DFT results

crystal & space group & case & method & remark & result \\
\hline
gas-phase dissociative ionization e⁻ + nPr → C2H5 + CH2⁺ + 2 e⁻ & - & parent molecule: propyl radical & r²SCAN-D4//ωB97X-D3(BJ) & not checked against measurements & thermodynamic energy threshold E_thr at 0 K 14.53 eV \\
rhombohedral Sb2Te3 & R-3m, #166 & As_{Te} center, on the 6c site with 3 Sb neighbours at a mean 3.00 Å & DD-RSH-CAM & - & nearest-neighbour As–Sb distance, charge state -1 2.73 Å; As dopant offset from the lattice site at q = -1 0.05 Å \\
wurtzite GaN & P63mc & As on Ga's site, charge +1, spin 1/2, about C3v symmetry, nucleus: N with 4 Ga at 1.93 to 1.95 Å, 3.05 Å from the atom with the most spin, mean of 3 alike & PBEsol on HSE06 geometries & this charge is never the stable one & ¹⁴N isotropic hyperfine coupling constant 6.22 MHz; nitrogen-14 anisotropic hyperfine parameter (A∥ − a)/2 0.57 MHz; quadrupolar coupling constant C_Q for nitrogen-14 -0.14 MHz; integrated spin magnetization in the atom's Voronoi volume 0.013 electrons \\
EtSH adsorbed on amorphous HfO2 with 6.7 OH per nm² & - & coverage 0.84 per nm², intact & RPA+rSE@PBEsol//r²SCAN+rVV10 & not checked against measurements; one small patch, and a learned potential made the glass & binding energy to the surface (negative if bound) -0.98 eV \\
wurtzite AlN & - & Y_{Al}–V_{Al} pair, net spin 2 μB at charge +1 and 3 μB at charge 0, in a metastable form at charge 0 & r2SCAN & the same atoms are lower as another defect; a lower electronic state was found; such values missed their lab check & E_rel (q = +1, from the q = 0 geometry) 1.20 eV; Huang-Rhys parameter for charge state +1, from the relaxed geometry of charge state 0 26; ħω_eff, charge state q = +1, along the +1/0 configuration coordinate 41 meV; E_rel (q = 0, from the q = +1 geometry) 1.13 eV; Huang-Rhys parameter for charge state 0, from the relaxed geometry of charge state +1 24; ħω_eff, charge state q = 0, along the +1/0 configuration coordinate 43 meV \\
CdTe & F-43m, #216 & in tension along [111], other stresses relaxed & r2SCAN & not checked against measurements & engineering tensile strain at peak stress 15.7 % \\
NiAl & Pm-3m & interstitial S, another low site, S next to 4 Ni and 2 Al, 1.51 Å from the nearest ideal Al site & r²SCAN+rVV10 on rescaled r²SCAN geometries & not checked against measurements & E − E_ref (no ZPE, ref. = most stable site in r2SCAN, with S adjacent to 4 Ni + 2 Al) 0.00 eV \\
β-Si3N4(0001) with 6.0 OH and 6.0 NH per nm² & - & (1,3-cyclohexadiene)(p-cymene)ruthenium adsorbed, 1.50 nm² cell & ωB97M-V//r²SCAN+rVV10 & not checked against measurements; the slab has a lower form & adsorption energy for molecular (undissociated) adsorption, negative if favorable -1.02 eV \\
Ru & P6_3/mmc, #194 & kink in the close-packed steps (A and B in turn) on the (0001) surface, unreconstructed, from the vicinal (-1 4 -3 25) surface with kinks 9.4 Å apart and terraces 8.3 Å wide, mean of the A and B steps, mean over the Ru atoms with 7 neighbours within 3.15 Å & PBEsol & - & displacement u_⊥ from the bulk lattice site (normal to the vicinal plane, positive outwards) -0.14 Å; mean signed deviation of bond lengths from their bulk values -2.5 %; mean energy of the filled d states (E_F set to zero) -2.56 eV \\
methylated amorphous SiO2 with 2.8 Si-CH3/nm² and 1.4 OH/nm² (model of SiOCH) & - & RuO4 adsorbed on a full inhibitor layer of octylphosphonic acid (bound by OctPO3H2 + OH* → PC8H18O3* + H2O; 0.7 per nm²), 1.45 nm² cell & optB88-vdW//r²SCAN+rVV10 & not checked against measurements; one patch of a glass that a learned potential made; the slab may have a lower form & adsorption energy for molecular (undissociated) adsorption, negative if favorable -0.49 eV \\
two-atom system of uncharged Al and Hf in free space & - & lowest electronic state found, relative to the separate atoms & scalar-relativistic MP2 & not checked against measurements; lacks spin-orbit coupling, which matters here; less sure, as one determinant describes the pair poorly & V(r = 2 Å) 1.183 eV \\
InGaZnO4 in the amorphous state & - & O atom (bonded to 1 In, 1 Ga and 2 Zn; 2.97 Å from the defect) at an O vacancy (charge 0; the missing O was bonded to 3 In and 1 Zn; nearest metals Zn at 1.6 Å, In at 2.0 Å, In at 2.3 Å, In at 2.5 Å and Zn at 3.0 Å) & r2SCAN & not checked against measurements; a learned potential made the glass; with the core hole its sign may differ & initial-state O 1s core-level binding energy shift relative to the O average in the defect-free film -0.09 eV; defect-induced initial-state shift in the O 1s binding energy of the same atom 0.16 eV \\
Si-I & - & Zn_{Si}–F_{i} pair, charge +1, spin 1, about Cs symmetry, nucleus: Si with 3 Si at 2.32 to 2.34 Å and 1 Zn at 2.44 Å, with the most spin & HSE06 & the ground state is unsure; not fully relaxed; sensitive to the k-mesh; the isotropic part lacks core polarization & weakest principal silicon-29 hyperfine coupling -5.19 MHz; intermediate-magnitude principal value of the ²⁹Si hyperfine tensor -6.45 MHz; ²⁹Si principal hyperfine coupling constant of largest magnitude -58.8 MHz \\
AlMe3 adsorbed on bare TiN(100) & - & coverage 0.86 per nm², intact & r²SCAN+rVV10 & this method missed its lab check; counts from the monomer, though the vapour can be largely dimers & binding energy to the surface (negative if bound) -2.15 eV \\
solid Co2Sn2(Me)6(C2)(CO)6 (C2 has SMILES [C-]#[C-]) & - & molecular crystal, space group P-1, 2 formula units per primitive cell & rev-vdW-DF2 & - & density 2.071 g/cm^3 \\
bare C54-TiSi2(001) slab & - & tricarbonyl(trimethylenemethane)ruthenium adsorbed on a full inhibitor layer of pyridine (bound by pyridine → C5H4N* + H*; 3.8 per nm²), less one molecule per cell,, 1.57 nm² cell & transition-state theory on r²SCAN+rVV10 & not checked against measurements; the slab has a lower form; with estimated vibrations & Arrhenius activation energy E_a,des for desorption of the intact molecule, T = 250 °C 0.54 eV; log10 of the desorption prefactor of the molecularly adsorbed species in s⁻¹ at 250 °C 17.6; log10 of the rate coefficient for molecular desorption in s⁻¹ at 150 °C 11.1; log10 of the rate coefficient for molecular desorption in s⁻¹ at 250 °C 12.3 \\
amorphous ternary oxide containing indium and zinc in a mole ratio of 1 to 3 & - & Zn atom (bonded to 4 O; 3.17 Å from the defect) at an O vacancy (charge +2; the missing O was bonded to 1 In and 3 Zn; nearest metals In at 2.1 Å, Zn at 2.3 Å, Zn at 2.7 Å, Zn at 3.1 Å and Zn at 3.2 Å) & HSE06 on r²SCAN geometries & such values missed their lab check; a learned potential made the glass & nuclear quadrupole coupling constant C_Q of ⁶⁷Zn -31.9 MHz \\
InMe3 adsorbed on fluorinated bixbyite In2O3(111), with 10.1 F per nm² & - & coverage 0.56 per nm², intact & r²SCAN+rVV10 & partly dissociated, with a bond stretched by over 18%; the gap nearly closes, so it's sensitive to the cell and method; one of several forms of this termination; at best metastable, as a reacted form is lower in r2SCAN+rVV10 & nonlocal correlation contribution to the adsorption energy (dispersion) -0.36 eV \\
two-atom system of uncharged Fe and Co in free space & - & lowest electronic state found, spin-unrestricted & scalar-relativistic r²SCAN & spin-contaminated, so the true ground state's may differ & number of excess majority-spin electrons at a distance of 0.8 Å 1 \\
zinc blende AlN with Lu on 25% of the cation sites & - & stress-free, one quasi-random Al36Lu12N48 cell & PBEsol & not checked against measurements & energy relative to the wurtzite phase 97.9 meV per formula unit \\
pristine (010) facet of Pnma NiSi (smallest lattice constant b) & - & Cl atom (bonded to Ta, and to Ni of the surface; Cl-Ta 2.44 Å, Cl-surface Ni 2.31 Å) of intact adsorbed TaCl5, coverage 0.89 per nm² & RPBE ΔSCF on r²SCAN+rVV10 geometries & not checked against measurements; the thin slab distorts; the surface is metastable, as it has a lower form; at best metastable, as a reacted form is lower & Cl 2p3/2 XPS chemical shift from Cl in the 2.27 Å Cl–Ta bond of gas-phase TaCl5 (work function of the adsorbate-free surface added) -2.77 eV \\
the reaction cyclo[C(CH3)(SiCl)CHCHCHCH]* → cyclo[C(CH3)(Si)CHCHCHCH]* + Cl* on Si-terminated PtSi(011) (axes b < a < c) & - & - & harmonic transition-state theory on r²SCAN+rVV10//rev-vdW-DF2 & the same calculation in rev-vdW-DF2 missed its lab check on barriers; the surface itself rearranges & log₁₀ of the forward rate constant k_f (s⁻¹) at 200 °C 9.4; log₁₀ of the forward rate constant k_f (s⁻¹) at 300 °C 10.0; log₁₀ of the forward rate constant k_f (s⁻¹) at 400 °C 10.4 \\
non-polar orthorhombic (Pbcn) HfO2 with Ga on 18.8% of the cation sites and compensating vacancies on 4.69% of the O sites & - & stress-free, one quasi-random Hf26Ga6O61 cell & r²SCAN+rVV10 & not checked against measurements & shortest edge length of the pseudo-cubic unit cell 4.863 Å; middle pseudocubic lattice parameter 5.156 Å; long-axis lattice parameter of the pseudocubic cell 5.653 Å \\
CH2OH adsorbed on Ir(111) precovered with 3.9 F per nm² & - & 1.03 nm² cell & rev-vdW-DF2 & this method missed its lab check on clean surfaces & formation energy relative to CH4(g), H2O(g) and H2(g) 0.09 eV; change in adsorbate binding energy from the clean surface (positive = weakened, negative = strengthened) -0.66 eV \\
the gas-phase dissociative electron attachment e⁻ + SiH(OEt)2 → Si(OEt)2 + H⁻ & - & - & B2GP-PLYP-D3(BJ)//ωB97X-D3(BJ) & not checked against measurements & thermodynamic energy threshold E_thr at 0 K 1.19 eV \\
wurtzite GaN with Y on 33.3% of the cation sites & - & (0001) film at -2% biaxial strain, one quasi-random Ga32Y16N48 cell, lowest unconstrained path found for polarization reversal in 48 formula units & PBEsol & not checked against measurements & ferroelectric switching barrier 50.3 meV per formula unit \\
*CH3C(CH2)N + *O → *CH3C(CH)N + *OH on Ni(111) & - & - & harmonic transition-state theory on rev-vdW-DF2 & this method missed its lab check on barriers & log10 of the site-normalized forward rate constant in s⁻¹ at unit coverages, 200 °C 1.5; log10 of the site-normalized forward rate constant in s⁻¹ at unit coverages, 300 °C 3.5; log10 of the site-normalized forward rate constant in s⁻¹ at unit coverages, 400 °C 5.0; 300 °C reverse rate constant per site at unit coverages, log10(k/s⁻¹) 4.6 \\
gas-phase reaction Mg(NiPr2)2 → MgH(NiPr2) + iPrN=CMe2 & - & - & r²SCAN-D4//PBE0-D3(BJ) & not checked against measurements & heat of reaction at 298 K (ΔH, negative if exothermic) 131.6 kJ mol⁻¹ \\
gas-phase ion-pair formation e⁻ + BHMeCl → BHMe⁺ + Cl⁻ + e⁻ & - & - & B2GP-PLYP-D3(BJ)//ωB97X-D3(BJ) & not checked against measurements & thermodynamic energy threshold E_thr at 0 K 8.71 eV \\
borophosphosilicate glass with three B and two P to 14 Si (modelled as Si28B6P4O75) & - & reaction P=O + HF → P(F)-OH of one molecule with one P=O bond, at one 1.46 Å bond picked for a low transition state and for a low product, with the attacked P bonded to 4 O, and the double bond's O to 1 P & r²SCAN+rVV10 & the glass is a bond-switching model; other bonds change too; the highest of 2 saddles & change in zero-point energy from the isolated gas molecule and empty glass to the transition state 0.01 eV \\
gas-phase dissociative ionization e⁻ + Zn(NEtMe) → Zn⁺ + NEtMe + 2 e⁻ & - & - & r²SCAN-D4//ωB97X-D3(BJ) & not checked against measurements & thermodynamic energy threshold E_thr at 0 K 9.88 eV \\
the gas-phase dissociation InMe3(thf)⁻ (in loosely held pieces) → InMe3⁻ + THF & - & thf: tetrahydrofuran & ωB97M-V//ωB97X-D3(BJ) & not checked against measurements; the ion is at best metastable; a dipole-bound anion wouldn't show in this basis & energy change on dissociation at 0 K 0.28 eV \\